DFT results

Ba₂Zr₃S₈ (space group C2/m) | a photodiode's simulation (drift-diffusion, with HSE06's gap and AMSET on r²SCAN's bands) | photodiode bandwidth: 0.49 GHz | bandwidth-efficiency product: 0.49 GHz | saturation current density: 49.1 A/cm² | quantum efficiency at 248 nm: 100 %